Calculated properties

- ordered Ge0.5Sn0.5Hf3C3 in R3m, rhombohedral: optB88-vdW density of states within about 0.4 eV of the Fermi level 0.222 states/eV per atom
- YCu in Cmcm: HSE06 volume 22 Å³ per atom
- CoFe7B4 in Amm2, orthorhombic, at 12 GPa: PBEsol net magnetic moment 0.9 μB per atom
- ZrRuCoAl in F-43m, cubic: HSE06 (remark: doubtful: the cell isn't fully relaxed) volume 14 Å³ per atom